DFT results

NbSn2S6 (P-3m1, #164); DFT-PBE (remark: doubtful: it includes the strain energy of another functional's geometry); E_f: -0.55 eV/atom